| formula | symmetry | method | result |
|---|---|---|---|
| CrFe2Ir | I-4m2 | DFT-r2SCAN | per-atom electron population of the occupied Cr(3d) states 5.0; occupied Cr 3d band center relative to the Fermi level -2.49 eV; per-atom electron population of the occupied Fe(3d) states 6.6; occupied Fe 3d band center relative to the Fermi level -3.21 eV; per-atom electron population of the occupied Ir(5d) states 8.1; occupied Ir 5d band center relative to the Fermi level -3.34 eV |
| tetragonal Y2Zn4GaAl3 | No. 115 | DFT-r2SCAN | per-atom electron population of the occupied Ga(4p) states 2.8; occupied Ga 4p band center relative to the Fermi level -3.47 eV; per-atom electron population of the occupied Al(3p) states 2.9; occupied Al 3p band center relative to the Fermi level -3.04 eV |
| rhombohedral Cu5Zn5Ga2 | No. 166 | DFT-r2SCAN | per-atom electron population of the occupied Ga(4p) states 3.3; occupied Ga 4p band center relative to the Fermi level -3.51 eV |
| tetragonal Fe5Zn2Ga | No. 139 | DFT-r2SCAN | per-atom electron population of the occupied Fe(3d) states 6.8; occupied Fe 3d band center relative to the Fermi level -2.70 eV; per-atom electron population of the occupied Zn(3d) states 9.9; occupied Zn 3d band center relative to the Fermi level -7.66 eV; per-atom electron population of the occupied Ga(4s) states 1.3; occupied Ga 4s band center relative to the Fermi level -7.54 eV |
| SrAlO(BO3) | Pccn | DFT-r2SCAN | per-atom electron population of the occupied Al(3p) states 0.7; occupied Al 3p band centre relative to the VBM -3.23 eV; per-atom electron population of the occupied B(2p) states 1.0; occupied B 2p band centre relative to the VBM -3.78 eV; per-atom electron population of the occupied O(2p) states 5.1; occupied O 2p band centre relative to the VBM -2.09 eV |
| monoclinic Gd4B4O11F2 | No. 15 | DFT-r2SCAN | per-atom electron population of the occupied Gd(5d) states 1.1; occupied Gd 5d band centre relative to the VBM -3.03 eV; per-atom electron population of the occupied Gd(4f) states 7.1; occupied Gd 4f band centre relative to the VBM -2.44 eV; per-atom electron population of the occupied B(2p) states 1.0; occupied B 2p band centre relative to the VBM -4.83 eV |
| orthorhombic ScZr2Ru2 | No. 63 | DFT-r2SCAN | per-atom electron population of the occupied Sc(3d) states 1.7; occupied Sc 3d band center relative to the Fermi level -1.92 eV; per-atom electron population of the occupied Zr(4d) states 3.0; occupied Zr 4d band center relative to the Fermi level -2.20 eV; per-atom electron population of the occupied Ru(4d) states 7.4; occupied Ru 4d band center relative to the Fermi level -2.34 eV |
| trigonal LiZnFeF6 | No. 150 | r2SCAN+U | per-atom electron population of the occupied Zn(3d) states 10; occupied Zn 3d band centre relative to the VBM -2.68 eV; per-atom electron population of the occupied Fe(3d) states 5.5; occupied Fe 3d band centre relative to the VBM -5.25 eV; per-atom electron population of the occupied F(2p) states 5.7; occupied F 2p band centre relative to the VBM -2.43 eV |
| Tl3NbF8 | P63mc | DFT-r2SCAN | per-atom electron population of the occupied Tl(6s) states 1.9; occupied Tl 6s band centre relative to the VBM -1.79 eV; per-atom electron population of the occupied Tl(6p) states 0.4; occupied Tl 6p band centre relative to the VBM -3.17 eV; per-atom electron population of the occupied Nb(4d) states 2.2; occupied Nb 4d band centre relative to the VBM -5.28 eV |
| tetragonal Zr8Sb | No. 139 | DFT-r2SCAN | per-atom electron population of the occupied Zr(4d) states 3.1; occupied Zr 4d band center relative to the Fermi level -1.43 eV; per-atom electron population of the occupied Sb(5s) states 1.5; occupied Sb 5s band center relative to the Fermi level -10.45 eV; per-atom electron population of the occupied Sb(5p) states 3.7; occupied Sb 5p band center relative to the Fermi level -3.92 eV |
| Hf5VSb2 | I4/mcm | DFT-r2SCAN | per-atom electron population of the occupied Hf(5d) states 3.2; occupied Hf 5d band center relative to the Fermi level -1.86 eV; per-atom electron population of the occupied V(3d) states 3.9; occupied V 3d band center relative to the Fermi level -1.34 eV; per-atom electron population of the occupied Sb(5s) states 1.4; occupied Sb 5s band center relative to the Fermi level -10.52 eV |
| C22H36N4O8 | P-1 | r2SCAN+rVV10 | per-atom electron population of the occupied C(2p) states 2.7; occupied C 2p band centre relative to the VBM -5.34 eV; per-atom electron population of the occupied H(1s) states 0.7; occupied H 1s band centre relative to the VBM -5.99 eV; per-atom electron population of the occupied O(2p) states 4.6; occupied O 2p band centre relative to the VBM -3.21 eV |
| trigonal TlCdRhCl6 | No. 149 | r2SCAN+rVV10 | per-atom electron population of the occupied Tl(6s) states 2.0; occupied Tl 6s band centre relative to the VBM -3.27 eV; per-atom electron population of the occupied Tl(6p) states 0.7; per-atom electron population of the occupied Cd(4d) states 10; occupied Cd 4d band centre relative to the VBM -7.37 eV; per-atom electron population of the occupied Rh(4d) states 7.6 |
| rhombohedral Cs2CeCo2O6 | No. 166 | r2SCAN+U | per-atom electron population of the occupied Co(3d) states 6.8; occupied Co 3d band centre relative to the VBM -4.37 eV; per-atom electron population of the occupied O(2p) states 5.0; occupied O 2p band centre relative to the VBM -1.98 eV |
| orthorhombic Y3SeS2 | No. 71 | DFT-r2SCAN | per-atom electron population of the occupied Y(4d) states 2.2; per-atom electron population of the occupied Se(4p) states 4.6; occupied Se 4p band center relative to the Fermi level -5.23 eV; per-atom electron population of the occupied S(3p) states 4.6; occupied S 3p band center relative to the Fermi level -5.62 eV |
| triclinic C20H24N2O6 | No. 2 | r2SCAN+rVV10 | per-atom electron population of the occupied C(2p) states 2.7; occupied C 2p band centre relative to the VBM -5.96 eV; per-atom electron population of the occupied H(1s) states 0.7; occupied H 1s band centre relative to the VBM -6.12 eV; per-atom electron population of the occupied O(2p) states 4.1; occupied O 2p band centre relative to the VBM -5.24 eV |